Simulation summary

m-zirconium(IV) oxide, Mn-on-Zr substitution, charge -2, spin 5/2, about C1 symmetry, nucleus: Zr with 7 O at 1.97 to 2.33 Å, 3.85 Å from the atom with the most spin
functional: r2SCAN on HSE06 geometries
site spin magnetisation (Voronoi-cell integration): 0.014 electrons

HfO2 (Pca21), La on Hf's site next to Si on Hf's site, charge 0, spin 1/2, about C1 symmetry, nucleus: Hf with 7 O at 2.05 to 2.23 Å, 2.23 Å from the atom with the most spin
functional: r2SCAN on HSE06 geometries
remark: a lower, rearranged state exists; the electron may be partly the host's own
site spin magnetisation (Voronoi-cell integration): -0.010 electrons

bixbyite diindium trioxide (#206), Cd-on-In substitution, charge 0, spin 1/2, on the In site with 6 O at a mean 2.19 Å, about C2 symmetry, nucleus: In with 6 O at 2.14 to 2.23 Å, 4.33 Å from the atom with the most spin, mean of 2 alike
functional: DD-PBE0 on HSE06 geometries
site spin magnetisation (Voronoi-cell integration): -0.002 electrons

c-elemental silicon, complex of a substitutional Pt impurity and a substitutional Se impurity, charge 0, spin 1, about C3v symmetry, nucleus: Pt with 3 Si at 2.31 to 2.32 Å and 1 Se at 2.50 Å, part of the defect and with the most spin
functional: r2SCAN on HSE06 geometries
remark: the ground state is unsure; sensitive to the k-mesh
site spin magnetisation (Voronoi-cell integration): 0.448 electrons

zinc-blende GaAs (F-43m), Sn on Ga's site next to a vacancy of As, charge +1, spin 1/2, about Cs symmetry, nucleus: Ga with 4 As at 2.45 to 2.47 Å, 4.15 Å from the atom with the most spin
functional: r2SCAN on HSE06 geometries
remark: this charge is never the stable one
site spin magnetisation (Voronoi-cell integration): 0.026 electrons

alpha-aluminum(III) oxide, Ir-on-Al substitution, charge -3, spin 1/2, about C1 symmetry, nucleus: O with 3 Al at 1.80 to 1.87 Å and 1 Ir at 2.25 Å, 2.25 Å from the atom with the most spin
functional: r2SCAN on HSE06 geometries
remark: this charge is never the stable one
site spin magnetisation (Voronoi-cell integration): 0.098 electrons

ordered Hf0.5Zr0.5O2 (#7), complex of a W-on-Hf substitution and a native O interstitial, polar orthorhombic phase, Hf and Zr in alternate (001) planes, charge -2, spin 1, about C1 symmetry, nucleus: W with 7 O at 1.98 to 2.28 Å, part of the defect and with the most spin
functional: r2SCAN on HSE06 geometries
site spin magnetisation (Voronoi-cell integration): 1.488 electrons

alpha-quartz SiO2 (P3221), S on O's site next to Sn on Si's site, charge +3, spin 1/2, about C1 symmetry, nucleus: Si with 4 O at 1.57 to 1.75 Å, 2.95 Å from the atom with the most spin
functional: DD-PBE0 on HSE06 geometries
site spin magnetisation (Voronoi-cell integration): 0.001 electrons

hexagonal lanthanum sesquioxide (#164), complex of a Hf-on-La substitution and a Sr-on-La substitution, charge +1, spin 1/2, about C1 symmetry, nucleus: Hf with 5 O at 2.01 to 2.12 Å, part of the defect, 3.1 Å from the atom with the most spin
functional: r2SCAN on HSE06 geometries
remark: a lower, rearranged state exists
site spin magnetisation (Voronoi-cell integration): -0.010 electrons

C (Fd-3m), Al on C's site next to Be on C's site, charge +1, spin 1, about C3v symmetry, nucleus: C with 3 C at 1.51 to 1.58 Å, 1 Be at 1.66 Å and 1 Al at 2.14 Å, 3.02 Å from the atom with the most spin, mean of 3 alike
functional: r2SCAN on HSE06 geometries
site spin magnetisation (Voronoi-cell integration): 0.038 electrons

tetragonal ZrSiO4 (zirconium(IV) silicate) (#141), complex of a P-on-Si substitution and a vacancy on the Si sublattice, charge 0, spin 1/2, about Cs symmetry, nucleus: Si with 4 O at 1.62 to 1.64 Å, 3.38 Å from the atom with the most spin
functional: r2SCAN on HSE06 geometries
site spin magnetisation (Voronoi-cell integration): 0.000 electrons

zinc blende gallium monophosphide, complex of an O-on-P substitution and a H interstitial, charge +1, spin 1/2, about Cs symmetry, nucleus: Ga with 4 P at 2.35 to 2.36 Å, 3.73 Å from the atom with the most spin, mean of 2 alike
functional: r2SCAN on HSE06 geometries
remark: this charge is never the stable one
site spin magnetisation (Voronoi-cell integration): 0.019 electrons

zinc blende Si0.5Ge0.5, complex of a Sn-on-Ge substitution and a vacancy on the Si sublattice, an ordered alloy, charge 0, spin 1, about C3v symmetry, nucleus: Si with 4 Ge at 2.39 to 2.41 Å, 2.4 Å from the atom with the most spin, mean of 6 alike
functional: PBEsol on HSE06 geometries
remark: the ground state is unsure; probably depends on the cell's size
site spin magnetisation (Voronoi-cell integration): 0.037 electrons

diamond-cubic Ge (Fd-3m), Bi on Ge's site next to a vacancy of Ge, at the measured lattice, charge 0, spin 1/2, about Cs symmetry, nucleus: Ge with 4 Ge at 2.45 to 2.46 Å, 4.18 Å from the atom with the most spin, mean of 2 alike
functional: HSE06 hybrid DFT
remark: probably depends on the cell's size; sensitive to the k-mesh
site spin magnetisation (Voronoi-cell integration): 0.031 electrons
s-orbital spin population in the atom's PAW sphere: 0.002 electrons
integrated p spin density inside the atomic PAW sphere: 0.018 electrons
d contribution to the site's PAW-sphere spin magnetisation: 0.001 electrons

rutile germanium(IV) oxide, Au-on-Ge substitution, charge -1, spin 1, about D2h symmetry, nucleus: Au with 6 O at 2.07 to 2.08 Å, part of the defect and with the most spin
functional: r2SCAN on HSE06 geometries
site spin magnetisation (Voronoi-cell integration): 1.001 electrons

HfSiO4 (I41/amd), Ti on Hf's site next to a vacancy of Si, charge -3, spin 1/2, about Cs symmetry, nucleus: Hf with 8 O at 1.97 to 2.40 Å, 2.12 Å from the atom with the most spin
functional: DD-PBE0 on HSE06 geometries
site spin magnetisation (Voronoi-cell integration): -0.006 electrons

wurtzite zinc monoxide (#186), complex of a Cu-on-Zn substitution and a Mg-on-Zn substitution, charge 0, spin 1/2, about C1 symmetry, nucleus: Cu with 4 O at 1.89 to 2.04 Å, part of the defect and with the most spin
functional: HSE06 hybrid DFT
site spin magnetisation (Voronoi-cell integration): 0.809 electrons
s-orbital spin population in the atom's PAW sphere: 0.007 electrons
integrated p spin density inside the atomic PAW sphere: 0.009 electrons
d contribution to the site's PAW-sphere spin magnetisation: 0.778 electrons

rutile SnO2 (P42/mnm), Ni on Sn's site, charge +1, spin 1/2, about C2v symmetry, nucleus: Sn with 6 O at 2.05 to 2.09 Å, 3.63 Å from the atom with the most spin, mean of 2 alike
functional: DD-PBE0 on HSE06 geometries
site spin magnetisation (Voronoi-cell integration): -0.001 electrons

beta-gallium sesquioxide, Sr-on-Ga substitution, charge 0, spin 1/2, on the Ga site with 6 O at a mean 2.00 Å, about C1 symmetry, nucleus: Ga with 6 O at 1.93 to 2.09 Å, 2.09 Å from the atom with the most spin
functional: r2SCAN on HSE06 geometries
remark: a lower, rearranged state exists
site spin magnetisation (Voronoi-cell integration): -0.003 electrons

wurtzite gallium mononitride, complex of a Mn-on-Ga substitution and a Sc-on-Ga substitution, charge +2, spin 1, about Cs symmetry, nucleus: Mn with 4 N at 1.78 to 1.81 Å, part of the defect and with the most spin
functional: r2SCAN on HSE06 geometries
site spin magnetisation (Voronoi-cell integration): 1.941 electrons

4H-carborundum (#186), complex of a Cl-on-C substitution and a vanadium-on-Si substitution, 4H polytype, charge +1, spin 3/2, on the quasi-cubic site of C and the quasi-cubic site of Si, about Cs symmetry, nucleus: Si with 4 C at 1.85 to 1.93 Å, 2.7 Å from the atom with the most spin, mean of 2 alike
functional: DD-PBE0 on HSE06 geometries
site spin magnetisation (Voronoi-cell integration): 0.020 electrons